According to r2SCAN+rVV10, Cd2SnBr6 (space group C2/m) has a VBM-referenced center of mass of the occupied Br 4p partial DOS of -2.58 eV.
According to r²SCAN, AgCuZrSe3 (space group P2_1/m, monoclinic) has a VBM-referenced center of mass of the occupied Se 4p partial DOS of -3.42 eV.
According to r2SCAN+rVV10, NaLaTeS (space group R-3m, rhombohedral) has a VBM-referenced center of mass of the occupied Te 5p partial DOS of -1.01 eV, an electron occupation of the 3p subshell per sulfur atom of 4.7 and a VBM-referenced center of mass of the occupied S 3p partial DOS of -1.93 eV.
According to r2SCAN+rVV10, RbLaMnS3 (space group Cmcm) has a VBM-referenced center of mass of the occupied Mn 3d partial DOS of -2.44 eV, an electron occupation of the 3p subshell per sulfur atom of 4.9 and a VBM-referenced center of mass of the occupied S 3p partial DOS of -2.07 eV.
At the r2SCAN+U level, K2UI2Cl4 (space group C2/m, monoclinic) shows a VBM-referenced center of mass of the occupied I 5p partial DOS of -1.08 eV, an electron occupation of the 3p subshell per chlorine atom of 5.4 and a VBM-referenced center of mass of the occupied Cl 3p partial DOS of -2.73 eV.
At the r2SCAN+rVV10 level, RbNpS2 (space group R-3m, rhombohedral) shows a VBM-referenced center of mass of the occupied S 3p partial DOS of -3.30 eV.
According to r2SCAN+U, CsRbNpCl6 (space group P-31c, trigonal) has a VBM-referenced center of mass of the occupied Np 5f partial DOS of -0.77 eV, an electron occupation of the 3p subshell per chlorine atom of 5.5 and a VBM-referenced center of mass of the occupied Cl 3p partial DOS of -1.48 eV.
At the r²SCAN level, CsFeHfS3 (space group P-1) shows a VBM-referenced center of mass of the occupied S 3p partial DOS of -3.95 eV.
According to r2SCAN+rVV10, CsCuZrSeS2 (space group Cmcm, orthorhombic) has a VBM-referenced center of mass of the occupied Se 4p partial DOS of -3.36 eV, an electron occupation of the 3p subshell per sulfur atom of 4.9 and a VBM-referenced center of mass of the occupied S 3p partial DOS of -3.41 eV.
According to r2SCAN+rVV10, K2Sn3I8 (space group C2/m, monoclinic) has a VBM-referenced center of mass of the occupied I 5p partial DOS of -1.86 eV.
According to r2SCAN+rVV10, FrAgPaSe3 (space group Cmcm, orthorhombic) has a VBM-referenced center of mass of the occupied Se 4p partial DOS of -3.13 eV.
At the r2SCAN+rVV10 level, LiTlRuBr6 (space group P312) shows a VBM-referenced center of mass of the occupied Br 4p partial DOS of -2.38 eV.
At the r2SCAN+rVV10 level, CsBiHgTe3 (space group Cmcm, orthorhombic) shows a VBM-referenced center of mass of the occupied Hg 5d partial DOS of -6.53 eV, an electron occupation of the 5s subshell per tellurium atom of 1.9, a VBM-referenced center of mass of the occupied Te 5s partial DOS of -10.24 eV, an electron occupation of the 5p subshell per tellurium atom of 4.7 and a VBM-referenced center of mass of the occupied Te 5p partial DOS of -1.49 eV.
According to r2SCAN+rVV10, Sr3LaSb3 (space group Cc) has a VBM-referenced center of mass of the occupied Sb 5p partial DOS of -1.51 eV.
At the r2SCAN+rVV10 level, CsYFeS3 (space group P21/m) shows a VBM-referenced center of mass of the occupied S 3p partial DOS of -3.22 eV.
According to r2SCAN+rVV10, RbPuH2Br8 (space group P-1, triclinic) has a VBM-referenced center of mass of the occupied H 1s partial DOS of -4.78 eV, an electron occupation of the 4p subshell per bromine atom of 5.2 and a VBM-referenced center of mass of the occupied Br 4p partial DOS of -1.35 eV.
According to r2SCAN+rVV10, ScPaTe4 (space group P2/m) has a VBM-referenced center of mass of the occupied Te 5s partial DOS of -10.20 eV, an electron occupation of the 5p subshell per tellurium atom of 4.3 and a VBM-referenced center of mass of the occupied Te 5p partial DOS of -1.81 eV.
According to r2SCAN+rVV10, BaHgNpBr6 (space group P312, trigonal) has a VBM-referenced center of mass of the occupied Np 5f partial DOS of -1.64 eV, an electron occupation of the 4p subshell per bromine atom of 5.4 and a VBM-referenced center of mass of the occupied Br 4p partial DOS of -2.80 eV.
At the r2SCAN+rVV10 level, Cs3LaBi2Te6 (space group C2/m, monoclinic) shows a VBM-referenced center of mass of the occupied Bi 6s partial DOS of -10.07 eV, an electron occupation of the 6p subshell per bismuth atom of 2.5, an electron occupation of the 5s subshell per tellurium atom of 1.8, a VBM-referenced center of mass of the occupied Te 5s partial DOS of -9.64 eV, an electron occupation of the 5p subshell per tellurium atom of 4.7 and a VBM-referenced center of mass of the occupied Te 5p partial DOS of -1.08 eV.
At the r2SCAN+rVV10 level, ordered KBiSe0.5S1.5 (space group P1, triclinic) shows a VBM-referenced center of mass of the occupied Se 4p partial DOS of -1.32 eV, an electron occupation of the 3p subshell per sulfur atom of 4.9 and a VBM-referenced center of mass of the occupied S 3p partial DOS of -1.57 eV.
At the r2SCAN+rVV10 level, Rb2SnP2 (space group Ibam, orthorhombic) shows a VBM-referenced center of mass of the occupied P 3p partial DOS of -1.55 eV.
According to r2SCAN+rVV10, manganese silicon telluride (Mn3Si2Te6) (space group P-31c, trigonal) has a VBM-referenced center of mass of the occupied Te 5p partial DOS of -2.98 eV.
At the r2SCAN+rVV10 level, K3TlCl4 (space group I4/mmm, tetragonal) shows a VBM-referenced center of mass of the occupied Cl 3p partial DOS of -2.18 eV.
At the r2SCAN+rVV10 level, dilanthanum tritelluride (La2Te3) (space group R-3c, rhombohedral) shows a VBM-referenced center of mass of the occupied Te 5p partial DOS of -1.29 eV.